Calculated properties

r2SCAN+rVV10 run on hydroxylated m-ZrO2(-111) surface (4.5 bridging OH/nm²), reaction C4H9O2* + H2O → C4H10O2 + OH* at a full inhibitor layer of butanal (bound by butanal + H* → C4H9O*; 3.0 per nm²), slab cell with a surface area of 1.33 nm² finished: length of the new O-Zr bond in the product = 2.07 Å
r2SCAN+rVV10 run on β-ZrF4(-111) surface, ligand transfer F* + Hacac → acac* + HF, which hands acac to a top Zr atom (originally bonded to 6 F), A = 1.80 nm² per surface cell finished: length of the new O-Zr bond in the product = 2.07 Å